First-principles data

r2SCAN shifted to the HSE06 gap gives Gd₅O₄(TeO₃)₂I₃ (C2/m, monoclinic) a refractive index at 589 nm (perpendicular to the ab plane) of 2.19, a refractive index at 589 nm (along b) of 2.25 and a refractive index at 589 nm (along a) of 2.28.

r2SCAN+rVV10 shifted to the HSE06 gap predicts that C₆H₆Br₂Cl₂CuN₄ (C2/c, monoclinic) has a refractive index at 589 nm (at 5° from b) of 1.81, a refractive index at 589 nm (at 10° from c) of 1.81 and a refractive index at 589 nm (nearly perpendicular to the bc plane) of 1.99.

r2SCAN shifted to the HSE06 gap gives Cs₂TlBiO₄ (I4̄, tetragonal) a refractive index at 589 nm (across c) of 3.13 and a refractive index at 589 nm (along c) of 2.90.

r2SCAN+rVV10 shifted to the HSE06 gap gives C₄H₁₂O₁₄P₂Zn (P1̄, triclinic) a refractive index at 589 nm (at 39° from c) of 1.52, a refractive index at 589 nm (at 39° from a) of 1.57 and a refractive index at 589 nm (nearly perpendicular to the ac plane) of 1.62.

r2SCAN+rVV10 shifted to the HSE06 gap gives C₄H₁₀Cl₂S₂Zn (P2₁/c, monoclinic) a refractive index at 589 nm (at 4° from c) of 1.71, a refractive index at 589 nm (nearly perpendicular to the bc plane) of 1.74 and a refractive index at 589 nm (along b) of 1.78.

r2SCAN shifted to the HSE06 gap gives Sr2UO5 (P21/c) a refractive index at 589 nm (at 7° from a) of 1.89, a refractive index at 589 nm (along b) of 1.98 and a refractive index at 589 nm (nearly perpendicular to the ab plane) of 1.99.

r2SCAN+rVV10 shifted to the HSE06 gap predicts that RbBaPaS₄ (I4mm, tetragonal) has a refractive index at 589 nm (across c) of 2.45 and a refractive index at 589 nm (along c) of 2.47.

r2SCAN+rVV10 shifted to the HSE06 gap predicts that Cs₂Ag₂HfTe₄ (C222, orthorhombic) has a refractive index at 589 nm (along a) of 2.72, a refractive index at 589 nm (along b) of 2.69 and a refractive index at 589 nm (along c) of 2.70.